Calculated properties

[r²SCAN] amorphous InGaZnO4 (cooled at 3 K/ps), In atom (with a share of the trapped electrons; neighbours O at 2.19, 2.24, 2.29 and 2.33 Å; H at 1.96 Å; nearest metal In at 2.93 Å; 1.81 Å from the defect) at an O vacancy holding one H (charge -1; as H on metal; the missing O was bonded to 2 In and 1 Zn; nearest metals In at 1.8 Å, In at 1.8 Å, Zn at 2.0 Å, Ga at 3.0 Å and Ga at 3.4 Å) (remark: not checked against measurements; a learned potential made the glass; metals trap two of the electrons, and in HSE06 such forms are almost never as stable as charge +1; without the cell's charged background, about 0.2 eV higher per unit of positive charge; with the core hole its sign may differ): initial-state In 1s binding-energy shift (relative to its element's mean in the defect-free film) = 0.66 eV, initial-state In 1s binding-energy shift (relative to the same atom without the defect) = 0.56 eV
[r²SCAN] amorphous In2O3, In atom (neighbours O at 2.09, 2.12, 2.20 and 2.20 Å; H at 1.73 Å; nearest metal In at 3.07 Å; 1.73 Å from the defect) at interstitial H (charge -1; as H on metal; nearest metals In at 1.7 Å, In at 2.0 Å, In at 3.0 Å, In at 3.1 Å and In at 3.1 Å) (remark: not checked against measurements; a learned potential made the glass; usually not the lowest form at this charge; includes a lasting rearrangement of the glass; without the cell's charged background, about 0.2 eV higher per unit of positive charge; with the core hole its sign may differ): initial-state In 1s binding-energy shift (relative to its element's mean in the defect-free film) = 0.32 eV, initial-state In 1s binding-energy shift (relative to the same atom without the defect) = 0.02 eV
[r²SCAN] amorphous InGaZnO_x (In/Ga/Zn molar ratio 4/2/3), In atom (bonded to 5 O; 2.87 Å from the defect) at an O vacancy holding two H (charge 0; as two H on metals; the missing O was bonded to 2 In and 2 Ga; nearest metals Ga at 1.7 Å, Ga at 2.2 Å, In at 2.4 Å, In at 2.4 Å and Zn at 3.6 Å) (remark: not checked against measurements; a learned potential made the glass; with the core hole its sign may differ): initial-state In 1s binding-energy shift (relative to its element's mean in the defect-free film) = -0.01 eV, initial-state In 1s binding-energy shift (relative to the same atom without the defect) = 0.10 eV
[r²SCAN] amorphous InGaZnO_x (In/Ga/Zn molar ratio 10/1/1), In atom (bonded to 6 O; 3.80 Å from the defect) at an O vacancy (charge +2; the missing O was bonded to 3 In and 1 Zn; nearest metals Zn at 2.1 Å, In at 2.2 Å, In at 2.3 Å, In at 2.3 Å and Ga at 3.4 Å) (remark: not checked against measurements; a learned potential made the glass; without the cell's charged background, about 0.2 eV higher per unit of positive charge; with the core hole its sign may differ): initial-state In 1s binding-energy shift (relative to its element's mean in the defect-free film) = 0.13 eV, initial-state In 1s binding-energy shift (relative to the same atom without the defect) = 0.09 eV